YGa3(111) surface (space group Pm-3m, #221), slab thickness = 14.6 Å by PET-OMAD-S (machine-learned potential) → surface energy 1.0 J/m²
tetragonal CeC2 (space group I4/mmm), (110) surface, 10.5 Å film by PBEsol → surface energy 0.8 J/m²
orthorhombic perovskite SmRhO3(100) surface, slab thickness = 11.4 Å by MACE-MPA-0 (machine-learned potential) → surface energy 1.3 J/m²
TiAu9(010) surface (space group C2/m, #12), slab thickness = 6.0 Å by PBEsol → surface energy 1.4 J/m²
SrCuBi(11-20) surface (space group P-6m2, #187), slab thickness = 13.6 Å by PBEsol → surface energy 0.8 J/m²
Rb2Cu2HfTe4 (space group C2/m), (010) surface, 8.3 Å film by PBEsol → surface energy 0.3 J/m²
K2CaSn2S4(100) surface (space group C2/m, #12), slab thickness = 19.5 Å by PET-OMAD-S (machine-learned potential) → surface energy 0.3 J/m²
Rb2HOCl(010) surface (space group P2_1/m, #11), slab thickness = 8.8 Å by PBEsol → surface energy 0.2 J/m²
In4GeS3(100) surface (space group Pmmn, #59), slab thickness = 8.3 Å by HSE06 (remark: doubtful: it includes the strain energy of another functional's geometry) → surface energy 0.3 J/m²
MgYCu2(110) surface (space group Fm-3m, #225), slab thickness = 4.6 Å by HSE06 (remark: doubtful: it includes the strain energy of another functional's geometry) → surface energy 1.1 J/m²
K2Na2HgAs2 (space group R-3m), (11-20) surface, 10.6 Å film by PET-OMAD-S (machine-learned potential) → surface energy 0.3 J/m²
SrAuZn3(100) surface (space group I4mm, #107), slab thickness = 6.4 Å by PBEsol → surface energy 0.9 J/m²